Computed values

When an extra In atom in hydrogenated amorphous silicon carbonitride (SiCN:H) with 39% H (Fermi level at mid-gap) is calculated with DFT-r2SCAN (remark: not checked against measurements; the glass is a bond-switching model), the most stable charge state is 1 e.

When Al interstitial in a-Ta2O5 (E_F = (E_VBM + E_CBM)/2) is calculated with r2SCAN+rVV10 on r2SCAN geometries (remark: not checked against measurements; a learned potential made the glass), the most stable charge state is 3 e.

We ran HSE06 on r2SCAN geometries on an interstitial metal atom, Tl, in a-SiN:H with hydrogen concentration of 20 at.% (E_F = (E_VBM + E_CBM)/2) (remark: not checked against measurements; the glass is a bond-switching model; the guest binds to a flaw of the glass in some cells) and found that its most stable charge state is 1 e.

We ran PBEsol on r2SCAN geometries on an extra La atom in organosilicate glass (SiCOH) with CH2 as a quarter of its bridges (E_F = (E_VBM + E_CBM)/2) (remark: not checked against measurements; the glass is a bond-switching model) and found that its most stable charge state is 1 e.

We ran PBEsol on r2SCAN geometries on a single Be atom inserted into an amorphous SiCN:H network with 39 at.% H (E_F = (E_VBM + E_CBM)/2) (remark: not checked against measurements; the glass is a bond-switching model; no lower charge was tried) and found that its most stable charge state is 0.00 e.

When H_i at the Si-terminated core of the Lomer dislocation in SiC (F-43m, #216) (Burgers vector 1/2⟨110⟩, line along ⟨110⟩, glide plane (001), core structure: 5/7 ring, one defect per 12.3 Å of line) is calculated with HSE06 on r2SCAN geometries (remark: not checked against measurements; the crystal between the cell's cores is strongly sheared), the stable q (core site, E_F − E_V = E_g/2) is 1 e, the equilibrium charge state q in the bulk for E_F = E_VBM + E_g/2 is 1 e, the core-site defect level (+1/0) above bulk E_v is 1.91 eV and the charge transition level ε(+1/-1) in the bulk, relative to the VBM is 1.75 eV.

When an interstitial La atom in fluorinated silicate glass (SiOF) containing 7% F (E_F = (E_VBM + E_CBM)/2) is calculated with DFT-r2SCAN (remark: not checked against measurements; the glass is a bond-switching model), the most stable charge state is 1 e.

When atomic In incorporated interstitially in a-C:H ([H] = 36 at.%) (E_F = (E_VBM + E_CBM)/2) is calculated with DFT-r2SCAN (remark: not checked against measurements; the glass is a bond-switching model; the cell was lower at charge 0, which isn't counted), the most stable charge state is 1 e.

When Na interstitial in a-La2Si2O7 (E_F = (E_VBM + E_CBM)/2) is calculated with HSE06 on r2SCAN geometries (remark: not checked against measurements; a learned potential made the glass), the most stable charge state is 1 e.

We ran r2SCAN+rVV10 on r2SCAN geometries on Li interstitial in a-Al2SiO5 (E_F = (E_VBM + E_CBM)/2) (remark: not checked against measurements; a learned potential made the glass) and found that its most stable charge state is 1 e.

When an extra Cd atom in amorphous InGaZnO4 (Fermi level at mid-gap) is calculated with r2SCAN+rVV10 on r2SCAN geometries (remark: not checked against measurements; a learned potential made the glass), the most stable charge state is 2 e.

We ran DFT-r2SCAN on an extra Na atom in OSG (SiCOH) with a CH3:Si ratio of 1:3 (E_F = (E_VBM + E_CBM)/2) (remark: not checked against measurements; the glass is a bond-switching model) and found that its most stable charge state is 1 e.

When an extra Zn atom in amorphous silicon oxycarbide with 9% C and no H (Fermi level at mid-gap) is calculated with r2SCAN+rVV10 on r2SCAN geometries (remark: not checked against measurements; the glass is a bond-switching model; no lower charge was tried), the most stable charge state is 0.00 e.

We ran r2SCAN+rVV10 on r2SCAN geometries on an interstitial Co in porous organosilicate glass (SiCOH) (methyl:Si ratio 2:3) (E_F = (E_VBM + E_CBM)/2) (remark: not checked against measurements; the glass is a bond-switching model; a higher charge may be more stable) and found that its most stable charge state is 1 e.

We ran DD-PBE0 on r2SCAN geometries on an interstitial metal atom, Cd, in a-SiN:H with hydrogen concentration of 20 at.% (E_F = (E_VBM + E_CBM)/2) (remark: not checked against measurements; the glass is a bond-switching model; no lower charge was tried) and found that its most stable charge state is 0.00 e.

When Na interstitial in a-TiO2 (E_F = (E_VBM + E_CBM)/2) is calculated with DFT-r2SCAN (remark: not checked against measurements; a learned potential made the glass), the most stable charge state is 1 e.

We ran PBEsol on r2SCAN geometries on Sb interstitial in a-SiO2 (E_F = (E_VBM + E_CBM)/2) (remark: not checked against measurements; a learned potential made the glass) and found that its most stable charge state is 0.00 e.

When K interstitial in a-AlN (E_F = (E_VBM + E_CBM)/2) is calculated with PBEsol on r2SCAN geometries (remark: not checked against measurements; a learned potential made the glass), the most stable charge state is 1 e.

When interstitial S at the Lomer edge dislocation in Si (Fd-3m) (Burgers vector 1/2⟨110⟩, line along ⟨110⟩, glide plane (001), core structure: 5/7 ring, one defect per 15.4 Å of line) is calculated with HSE06 on r2SCAN geometries (remark: not checked against measurements; the crystal between the cell's cores is strongly sheared), the stable q (core site, E_F − E_V = E_g/2) is 0.00 e and the equilibrium charge state q in the bulk for E_F = E_VBM + E_g/2 is 0.00 e.

We ran PBEsol on r2SCAN geometries on Ru interstitial in a-Al2SiO5 (E_F = (E_VBM + E_CBM)/2) (remark: not checked against measurements; a learned potential made the glass; a higher charge may be more stable) and found that its most stable charge state is 0.00 e.

We ran DD-PBE0 on r2SCAN geometries on an extra gallium atom in organosilicate glass (SiCOH) in which every Si bears one methyl group (E_F = (E_VBM + E_CBM)/2) (remark: not checked against measurements; the glass is a bond-switching model) and found that its most stable charge state is 1 e.

We ran HSE06 on r2SCAN geometries on Cu interstitial in a-Si3N4 (E_F = (E_VBM + E_CBM)/2) (remark: not checked against measurements; a learned potential made the glass; the guest binds to a flaw of the glass in some cells) and found that its most stable charge state is 1 e.

When Na interstitial in a-MgAl2O4 (E_F = (E_VBM + E_CBM)/2) is calculated with DD-PBE0 on r2SCAN geometries (remark: not checked against measurements; a learned potential made the glass), the most stable charge state is 1 e.

When a single Na impurity atom in low-density glassy SiO2 (E_F = (E_VBM + E_CBM)/2) is calculated with PBEsol on r2SCAN geometries (remark: not checked against measurements; the glass is a bond-switching model), the most stable charge state is 1 e.

When Zn interstitial in a-Al3O3N (E_F = (E_VBM + E_CBM)/2) is calculated with DFT-r2SCAN (remark: not checked against measurements; a learned potential made the glass), the most stable charge state is 2 e.

We ran HSE06 on r2SCAN geometries on an extra Al atom in amorphous Na2Si2O5 (Fermi level at mid-gap) (remark: not checked against measurements; a learned potential made the glass) and found that its most stable charge state is 3 e.

We ran PBEsol on r2SCAN geometries on an interstitial La atom in a-SiC:H with 42% H (E_F = (E_VBM + E_CBM)/2) (remark: not checked against measurements; the glass is a bond-switching model) and found that its most stable charge state is 1 e.

When Na interstitial in a-Si3N4 (E_F = (E_VBM + E_CBM)/2) is calculated with DD-PBE0 on r2SCAN geometries (remark: not checked against measurements; a learned potential made the glass; the guest binds to a flaw of the glass in some cells), the most stable charge state is 1 e.

When an extra Cd atom in organosilicate glass (SiCOH) with CH2 as a quarter of its bridges (E_F = (E_VBM + E_CBM)/2) is calculated with DD-PBE0 on r2SCAN geometries (remark: not checked against measurements; the glass is a bond-switching model; no lower charge was tried), the most stable charge state is 0.00 e.

We ran DFT-r2SCAN on a single Cu impurity atom in glassy SiOₓ with x = 1.5 (E_F = (E_VBM + E_CBM)/2) (remark: not checked against measurements; the glass is a bond-switching model) and found that its most stable charge state is 0.00 e.

When an interstitial K atom in fluorinated silicate glass (SiOF) containing 7% F (E_F = (E_VBM + E_CBM)/2) is calculated with DD-PBE0 on r2SCAN geometries (remark: not checked against measurements; the glass is a bond-switching model), the most stable charge state is 1 e.

When an extra Pb atom in hydrogenated amorphous silicon carbonitride (SiCN:H) with 39% H (Fermi level at mid-gap) is calculated with DFT-r2SCAN (remark: not checked against measurements; the glass is a bond-switching model; no lower charge was tried), the most stable charge state is 0.00 e.